Simulation summary

| formula | case | method | remark | result |
|---|---|---|---|---|
| clean rhodium (111) surface | ordered monolayer of the phosphonic acid C6H6F9O3P (R-PO(OH)2 → RPO3H* + ½ H2, R = 1H,1H,2H,2H-perfluorohexyl) | rev-vdW-DF2 | this kind of calculation missed its lab check | packing density with the lowest energy per molecule (out of 2.3, 2.68 and 3.22) 3.22 molecules/nm² |
| clean monoclinic ZrO₂(001) | ordered monolayer of the carboxylic acid C11H5F17O2 (R-COOH → RCOO* + H*, R = 1H,1H,2H,2H-perfluorodecyl, H* on a surface anion) | BEEF-vdW on rev-vdW-DF2 geometries | this kind of calculation missed its lab check; at one density or more, includes a rearrangement of the surface | packing density with the lowest energy per molecule (out of 1.86, 2.48 and 3.73) 1.86 molecules/nm² |
| bare RuAl(110) | ordered monolayer of the sulfonic acid C4H10O3S (R-SO3H → RSO3* + ½ H2, R = butyl) | optB88-vdW on rev-vdW-DF2 geometries | this kind of calculation missed its lab check; r2SCAN+rVV10's magnetism here may be an artefact | packing density with the lowest energy per molecule (out of 3.19 and 3.99) 3.19 molecules/nm² |
| bare rutile SnO2(110) | ordered monolayer of the thiol C12H10S (R-SH → RS* + H*, R = biphenyl-4-yl, H* on a surface anion) | r2SCAN+rVV10 on rev-vdW-DF2 geometries | this kind of calculation missed its lab check; sensitive to the slab's thickness | packing density with the lowest energy per molecule (out of 2.33, 3.11 and 4.66) 2.33 molecules/nm² |
| clean aluminum (111) surface | ordered monolayer of the phosphonic acid C11H23O3P (R-PO(OH)2 → RPO3H* + ½ H2, R = undec-10-enyl) | r2SCAN+rVV10 on rev-vdW-DF2 geometries | this kind of calculation missed its lab check | packing density with the lowest energy per molecule (out of 3.63, 4.15 and 4.84) 3.63 molecules/nm² |
| bare rutile TiO2(110) | ordered monolayer of the thiol C6H6S (R-SH → RS* + H*, R = phenyl, H* on a surface anion) | optB88-vdW on rev-vdW-DF2 geometries | this kind of calculation missed its lab check; sensitive to the slab's thickness; at one density or more, not every molecule is bonded to the surface; at one density or more, protons moved, so the layer isn't quite the equation's product | packing density with the lowest energy per molecule (out of 2.61, 3.49 and 5.23) 2.61 molecules/nm² |
| clean titanium (0001) surface | ordered monolayer of the amine C4H11N (R-NH2 → RNH2*, R = butyl) | BEEF-vdW on rev-vdW-DF2 geometries | this kind of calculation missed its lab check; r2SCAN+rVV10's magnetism here may be an artefact; at one density or more, without spin, though the layer may be magnetic | packing density with the lowest energy per molecule (out of 3.85, 4.49 and 5.39) 4.49 molecules/nm² |
| bare tetragonal SrTiO3(001), SrO-ended | ordered monolayer of the amine C12H27N (R-NH2 → RNH2*, R = dodecyl) | optB88-vdW on rev-vdW-DF2 geometries | this kind of calculation missed its lab check | packing density with the lowest energy per molecule (out of 3.3 and 4.95) 4.95 molecules/nm² |
| clean iridium (111) surface | ordered monolayer of the carboxylic acid C5H10O2 (R-COOH → RCOO* + ½ H2, R = butyl) | rev-vdW-DF2 | this kind of calculation missed its lab check | packing density with the lowest energy per molecule (out of 3.93, 4.49 and 5.24) 3.93 molecules/nm² |
| bare Ta(110) | ordered monolayer of the carboxylic acid C7H5F9O2 (R-COOH → RCOO* + ½ H2, R = 1H,1H,2H,2H-perfluorohexyl) | r2SCAN+rVV10 on rev-vdW-DF2 geometries | this kind of calculation missed its lab check; at one density or more, a carboxylate has bent over, and binds through its carbon too | packing density with the lowest energy per molecule (out of 2.61, 3.26 and 3.72) 3.26 molecules/nm² |
| bare Mo(110) | ordered monolayer of the alcohol C10H5F17O (R-OH → RO* + ½ H2, R = 1H,1H,2H,2H-perfluorodecyl) | rev-vdW-DF2 | this kind of calculation missed its lab check | packing density with the lowest energy per molecule (out of 2.38, 2.86 and 3.58) 2.86 molecules/nm² |
| bare ZnO(101̄0) in the wurtzite structure | ordered monolayer of the thiol C11H24OS (R-SH → RS* + H*, R = 11-hydroxyundecyl, H* on a surface anion) | optB88-vdW on rev-vdW-DF2 geometries | this kind of calculation missed its lab check | packing density with the lowest energy per molecule (out of 2.98, 3.98 and 4.47) 2.98 molecules/nm² |